* RuCoSi (space group #129): mBEEF N(E) within ~0.2 eV of EF 0.670 states/eV per atom, electron spin polarization in an energy window around EF 39.95 %, largest single-site spin moment (m_max) 0.629 Bohr magnetons
* alpha-Ti (space group P63/mmc): SCAN N(E) within ~0.2 eV of EF 0.957 states/eV per atom, average vF 3.081 10⁵ m/s
* L21 Ni₂CuSn, +2% strain applied along the [110] axis: r2SCAN+SOC N(E) within ~0.2 eV of EF 0.541 states/eV per atom, average vF 6.142 10⁵ m/s, energy difference ΔE with respect to the unstrained lattice 1.029 meV/atom, applied uniaxial stress (σ > 0 for tension) 0.612 GPa
* SnReS2Se2 (space group C2/m): HSE N(E) within ~0.2 eV of EF 0.151 states/eV per atom, electron spin polarization in an energy window around EF 40.14 %
* ordered Pd₂In₀.₅Ga₂.₅ (space group #8): SCAN N(E) within ~0.2 eV of EF 0.246 states/eV per atom
* Zn₂Fe₃Ge (space group #166), magnetic configuration: parallel: PBEsol+SOC N(E) within ~0.2 eV of EF 0.794 states/eV per atom, largest single-site spin moment (m_max) 1.965 Bohr magnetons, max. abs. orbital moment on a single atom 0.063 Bohr magnetons
* ordered Ba₀.₅Sr₀.₅Al₂Ge₂ (space group #65), under +1.5% shear between [100] and [001]: MS1 N(E) within ~0.2 eV of EF 0.193 states/eV per atom
* Zr₂Si (space group #140): HISS N(E) within ~0.2 eV of EF 0.363 states/eV per atom